GGA-PBEsol predicts that Mg2Hg4S2Te3Se (space group Cm) has a ρ of 6.456 g/cm³, an average nearest-neighbor distance of 2.633 Å, an a-axis lattice constant of 22.61 Å, a cell length b of 4.387 Å, a c of 7.568 Å and a β (conventional cell) of 109.4 deg. GFN1-xTB (tight binding) predicts that Si₃Ge₂C₃ (space group C2) has a bulk modulus K of 142 GPa.